According to B2GP-PLYP-D3(BJ)//ωB97X-D3(BJ), the gas-phase dissociation Ru(allyl)(cod) → Ru(allyl) + cod (cod: 1,5-cyclooctadiene) (remark: not checked against measurements) has an energy required to break the bond at T = 0 K of 3.32 eV.
According to r²SCAN-D4//ωB97X-D3(BJ), the gas-phase dissociation SnMe(OH) → SnMe + OH (remark: not checked against measurements) has an energy required to break the bond at T = 0 K of 3.88 eV.
According to ωB97M-V//ωB97X-D3(BJ), gas-phase SnOBr fragmenting into SnO and atomic bromine (remark: not checked against measurements) has an energy required to break the bond at T = 0 K of 1.40 eV.
According to r²SCAN-D4//ωB97X-D3(BJ), the gas-phase dissociation IrCp(NMe3) → Ir(NMe3) + Cp (remark: not checked against measurements) has an energy required to break the bond at T = 0 K of 3.48 eV.
At the r²SCAN-D4//ωB97X-D3(BJ) level, gas-phase HfS homolysis to Hf and S (remark: not checked against measurements; includes a large, rough spin-orbit shift; an atom's spin-orbit lowering may be too small) shows an energy required to break the bond at T = 0 K of 5.85 eV.
According to CCSD(T)//ωB97X-D3(BJ), gas-phase TeH(CF$_3$) fragmenting into Te(CF$_3$) and atomic hydrogen (remark: not checked against measurements) has an energy required to break the bond at T = 0 K of 2.74 eV.
At the r²SCAN-D4//ωB97X-D3(BJ) level, gas-phase CHFClI fragmenting into CFClI and atomic hydrogen (remark: not checked against measurements) shows an energy required to break the bond at T = 0 K of 3.80 eV.
At the ωB97M-V//ωB97X-D3(BJ) level, the gas-phase dissociation Zr(NMe2)(OH)3 → Zr(NMe2)(OH)2 + OH (remark: not checked against measurements) shows an energy required to break the bond at T = 0 K of 5.35 eV.